Computed values

Within r²SCAN+rVV10, KLiNpTe3 in P21/m is found to have a formation enthalpy of -1.19 eV/atom. PdInSb in P42/mmc was studied in r2SCAN, where its formation enthalpy equals -0.40 eV/atom. LiPbNp2O8 in C2/m was studied in r2SCAN, where its formation enthalpy equals -2.45 eV/atom. CsRbV2Cl8 in R-3 was studied in r²SCAN+U+rVV10, where its formation enthalpy equals -1.72 eV/atom. Within r²SCAN+rVV10, RbSb2Br7 in P-1 is found to have a formation enthalpy of -0.96 eV/atom. Within r²SCAN+rVV10, C8H4IMnO3 in P212121 is found to have a formation enthalpy of -0.27 eV/atom. Within r2SCAN, Hf4Al3 in P6/mmm is found to have a formation enthalpy of -0.45 eV/atom. Within r²SCAN+rVV10, SrAuBi3 in Pmn21 is found to have a formation enthalpy of -0.38 eV/atom. Within r²SCAN+rVV10, Fr2SnTe2Se in C2/m is found to have a formation enthalpy of -0.92 eV/atom. Within r²SCAN+rVV10, TlSO2Cl in P21 is found to have a formation enthalpy of -1.10 eV/atom. Cs2RbAgF6 in Fm-3m was studied in r2SCAN, where its formation enthalpy equals -2.35 eV/atom. Within r2SCAN, PdCrTeO6 in P42nm is found to have a formation enthalpy of -1.25 eV/atom.